{"formula": "CuPd6Ba2Sb", "sg": "C2/m, monoclinic", "xc": "r2SCAN", "electrons per atom (filled shells, Sb 5s)": 1.6, "band centre from the Fermi level (filled shells, Sb 5s) [eV]": -10.11, "electrons per atom (filled shells, Sb 5p)": 3.5, "band centre from the Fermi level (filled shells, Sb 5p) [eV]": -3.61}
{"formula": "PaSr2Tl3S6", "sg": "C2/m, monoclinic", "xc": "r2SCAN+rVV10", "electrons per atom (filled shells, Tl 6s)": 1.9, "band centre from the valence band top (filled shells, Tl 6s) [eV]": -3.92, "electrons per atom (filled shells, Tl 6p)": 0.9, "electrons per atom (filled shells, Pa 6d)": 2.8, "electrons per atom (filled shells, Pa 5f)": 1.7, "band centre from the valence band top (filled shells, Pa 5f) [eV]": -1.21}
{"formula": "Sc2MgHf", "sg": "R3m", "xc": "r2SCAN", "electrons per atom (filled shells, Sc 3d)": 1.9, "band centre from the Fermi level (filled shells, Sc 3d) [eV]": -0.97, "electrons per atom (filled shells, Hf 5d)": 3.1, "band centre from the Fermi level (filled shells, Hf 5d) [eV]": -1.25}
{"formula": "C4H10ClN", "sg": "Pnma, orthorhombic", "xc": "r2SCAN+rVV10", "electrons per atom (filled shells, Cl 3p)": 5.7, "band centre from the valence band top (filled shells, Cl 3p) [eV]": -0.25}
{"formula": "CaYGa3", "sg": "Cmcm", "xc": "r2SCAN", "electrons per atom (filled shells, Y 4d)": 1.9, "band centre from the Fermi level (filled shells, Y 4d) [eV]": -1.66, "electrons per atom (filled shells, Ga 4s)": 1.1, "band centre from the Fermi level (filled shells, Ga 4s) [eV]": -6.55, "electrons per atom (filled shells, Ga 4p)": 2.6, "band centre from the Fermi level (filled shells, Ga 4p) [eV]": -2.16}
{"formula": "SiAs2", "sg": "Pnma", "xc": "r2SCAN+rVV10", "electrons per atom (filled shells, Si 3p)": 2.4, "electrons per atom (filled shells, As 4s)": 1.7, "band centre from the valence band top (filled shells, As 4s) [eV]": -10.38, "electrons per atom (filled shells, As 4p)": 3.4, "band centre from the valence band top (filled shells, As 4p) [eV]": -3.23}
{"formula": "PtZr3N", "sg": "Cmcm, orthorhombic", "xc": "r2SCAN", "electrons per atom (filled shells, Zr 4d)": 2.8, "band centre from the Fermi level (filled shells, Zr 4d) [eV]": -2.47, "electrons per atom (filled shells, Pt 5d)": 8.8, "band centre from the Fermi level (filled shells, Pt 5d) [eV]": -4.06, "electrons per atom (filled shells, N 2p)": 4.1, "band centre from the Fermi level (filled shells, N 2p) [eV]": -4.78}
{"formula": "Ba3AsN", "sg": "C2/m, monoclinic", "xc": "r2SCAN+rVV10", "electrons per atom (filled shells, Ba 5p)": 5.9, "band centre from the valence band top (filled shells, Ba 5p) [eV]": -13.12, "electrons per atom (filled shells, As 4s)": 1.8, "band centre from the valence band top (filled shells, As 4s) [eV]": -8.99, "electrons per atom (filled shells, As 4p)": 4.8, "band centre from the valence band top (filled shells, As 4p) [eV]": -1.01}
{"formula": "Ti10Ge7", "sg": "P-31m, trigonal", "xc": "r2SCAN", "electrons per atom (filled shells, Ti 3d)": 3.0, "band centre from the Fermi level (filled shells, Ti 3d) [eV]": -1.58, "electrons per atom (filled shells, Ge 4s)": 1.4, "band centre from the Fermi level (filled shells, Ge 4s) [eV]": -9.02, "electrons per atom (filled shells, Ge 4p)": 3.2, "band centre from the Fermi level (filled shells, Ge 4p) [eV]": -3.01}
{"formula": "ScY6La5", "sg": "C2/m, monoclinic", "xc": "r2SCAN", "electrons per atom (filled shells, La 5d)": 2.5, "band centre from the Fermi level (filled shells, La 5d) [eV]": -0.98, "electrons per atom (filled shells, La 4f)": 0.1, "band centre from the Fermi level (filled shells, La 4f) [eV]": -0.59, "electrons per atom (filled shells, Y 4d)": 1.9, "band centre from the Fermi level (filled shells, Y 4d) [eV]": -0.90}
{"formula": "Mn3Sr4Ge3O15", "sg": "P63/m, hexagonal", "xc": "r2SCAN+U", "electrons per atom (filled shells, O 2p)": 5.1, "band centre from the Fermi level (filled shells, O 2p) [eV]": -3.75}
{"formula": "AlGa3Mg4Sr2", "sg": "P-4m2, tetragonal", "xc": "r2SCAN", "electrons per atom (filled shells, Ga 4s)": 1.6, "band centre from the Fermi level (filled shells, Ga 4s) [eV]": -5.96, "electrons per atom (filled shells, Ga 4p)": 3.3, "band centre from the Fermi level (filled shells, Ga 4p) [eV]": -1.59, "electrons per atom (filled shells, Al 3p)": 2.8, "band centre from the Fermi level (filled shells, Al 3p) [eV]": -1.98}
{"formula": "Nb2FePt9", "sg": "P4/mmm", "xc": "r2SCAN", "electrons per atom (filled shells, Nb 4d)": 4.0, "band centre from the Fermi level (filled shells, Nb 4d) [eV]": -4.22, "electrons per atom (filled shells, Fe 3d)": 6.4, "band centre from the Fermi level (filled shells, Fe 3d) [eV]": -3.76, "electrons per atom (filled shells, Pt 5d)": 8.9, "band centre from the Fermi level (filled shells, Pt 5d) [eV]": -4.09}
{"formula": "InTlP2Se6", "sg": "P-1, triclinic", "xc": "r2SCAN+rVV10", "electrons per atom (filled shells, Tl 6s)": 1.9, "band centre from the valence band top (filled shells, Tl 6s) [eV]": -4.05, "electrons per atom (filled shells, Tl 6p)": 0.9, "electrons per atom (filled shells, In 5s)": 1.0, "band centre from the valence band top (filled shells, In 5s) [eV]": -5.94, "electrons per atom (filled shells, In 5p)": 1.6}
{"formula": "Rb4PoO5", "sg": "P-1, triclinic", "xc": "r2SCAN", "electrons per atom (filled shells, Rb 4p)": 6.0, "band centre from the valence band top (filled shells, Rb 4p) [eV]": -9.85, "electrons per atom (filled shells, Po 6p)": 1.4, "band centre from the valence band top (filled shells, Po 6p) [eV]": -3.89, "electrons per atom (filled shells, O 2p)": 5.1, "band centre from the valence band top (filled shells, O 2p) [eV]": -1.24}
{"formula": "In2CaAs2O7", "sg": "R32, rhombohedral", "xc": "r2SCAN", "electrons per atom (filled shells, As 4p)": 1.7, "band centre from the valence band top (filled shells, As 4p) [eV]": -3.75, "electrons per atom (filled shells, O 2p)": 5.0, "band centre from the valence band top (filled shells, O 2p) [eV]": -2.79}
{"formula": "NH4WCl6", "sg": "C2/c, monoclinic", "xc": "r2SCAN+U+rVV10", "electrons per atom (filled shells, Cl 3p)": 5.4, "band centre from the valence band top (filled shells, Cl 3p) [eV]": -2.48}
{"formula": "NiAu2F8", "sg": "C2", "xc": "r2SCAN+U+rVV10", "electrons per atom (filled shells, Ni 3d)": 8.1, "band centre from the valence band top (filled shells, Ni 3d) [eV]": -2.28, "electrons per atom (filled shells, Au 5d)": 8.6, "band centre from the valence band top (filled shells, Au 5d) [eV]": -2.69, "electrons per atom (filled shells, F 2p)": 5.6, "band centre from the valence band top (filled shells, F 2p) [eV]": -3.17}
{"formula": "HfZr2Ni4Ge4", "sg": "Immm", "xc": "r2SCAN", "electrons per atom (filled shells, Hf 5d)": 3.2, "band centre from the Fermi level (filled shells, Hf 5d) [eV]": -2.79, "electrons per atom (filled shells, Zr 4d)": 3.1, "band centre from the Fermi level (filled shells, Zr 4d) [eV]": -2.88, "electrons per atom (filled shells, Ni 3d)": 8.9, "band centre from the Fermi level (filled shells, Ni 3d) [eV]": -2.29}
{"formula": "HfPu2Cs3Te6", "sg": "C2/m, monoclinic", "xc": "r2SCAN+rVV10", "electrons per atom (filled shells, Cs 5p)": 6.0, "band centre from the Fermi level (filled shells, Cs 5p) [eV]": -10.22, "electrons per atom (filled shells, Pu 6d)": 1.9, "electrons per atom (filled shells, Pu 5f)": 5.6, "band centre from the Fermi level (filled shells, Pu 5f) [eV]": -0.92, "electrons per atom (filled shells, Hf 5d)": 2.7}
{"formula": "GaCoDy", "sg": "Pnma, orthorhombic", "xc": "r2SCAN", "electrons per atom (filled shells, Dy 5d)": 2.3, "band centre from the Fermi level (filled shells, Dy 5d) [eV]": -2.21, "electrons per atom (filled shells, Co 3d)": 7.8, "band centre from the Fermi level (filled shells, Co 3d) [eV]": -1.93, "electrons per atom (filled shells, Ga 4s)": 1.2, "band centre from the Fermi level (filled shells, Ga 4s) [eV]": -6.72}
{"formula": "LaPd4Au2", "sg": "I4/mmm", "xc": "r2SCAN", "electrons per atom (filled shells, Au 5d)": 9.7, "band centre from the Fermi level (filled shells, Au 5d) [eV]": -4.42}
{"formula": "Na3GdMn3O15As3", "sg": "P63/m, hexagonal", "xc": "r2SCAN+U", "electrons per atom (filled shells, As 4s)": 0.5, "band centre from the valence band top (filled shells, As 4s) [eV]": -9.73, "electrons per atom (filled shells, As 4p)": 1.2, "band centre from the valence band top (filled shells, As 4p) [eV]": -6.07, "electrons per atom (filled shells, O 2p)": 5.0, "band centre from the valence band top (filled shells, O 2p) [eV]": -3.68}
{"formula": "C20H26N4O6", "sg": "P-1, triclinic", "xc": "r2SCAN+rVV10", "electrons per atom (filled shells, N 2p)": 3.8, "band centre from the valence band top (filled shells, N 2p) [eV]": -6.16}